[DFT (r2SCAN)] HfZr5GaSb2 (space group Amm2), -3% biaxial strain in the (001) plane: density of states within about 0.2 eV of the Fermi level = 0.320 states/eV per atom, energy relative to the unstrained cell = 27.14 meV/atom, mean in-plane stress, positive in tension = -6.787 GPa
[DFT-LDA] Mg3Pt3Ga2 (space group Immm): density of states within about 0.2 eV of the Fermi level = 0.281 states/eV per atom